Computed values

Crystal	Space group	System	Method	Remark	Volume [Å³/atom]
tetragonal CoNiAl₂	P4/mmm	P = 4 GPa	MEAM (force field)	doubtful: it relaxed to a cell whose proportions differ from the given one's by over 8%	11.6
L10 TiGa	-	(001) biaxial strain, ε = +1.2%	DFT-r2SCAN	-	15.6
monoclinic GaAlN₂	Cm	-	MACE-MPA-0 (machine-learned potential)	-	11.2
orthorhombic Cd₂ZnS₂Se	Imm2	uniaxial strain ε = -1.2% along [010]	PET-MAD-S 1.6+D3(BJ) (machine-learned potential)	-	23.9
Hf2ZrTiO8	Pm	-	DFT-PBEsol	-	11.1
trigonal RePt₃SSe₇	P3m1	-	DFT (LDA)	-	19.7
RuNi3Sn4	R3	-	RPBE	-	17.3
monoclinic Ge₉Si₇	Pm	-	Tersoff (force field)	-	21.4
trigonal AlGa₃Sb₄	P3m1	P = 4 GPa	DFT-PBE	-	27.9
monoclinic LiPSe₂	C2/m	-	PET-OMat-S (machine-learned potential)	-	21.6
TiSi3C4	P3m1	-	PET-OMat-S (machine-learned potential)	-	11.2
cubic HgTiPt₂	Fm3̄m	-	DFT-PBE	-	17.0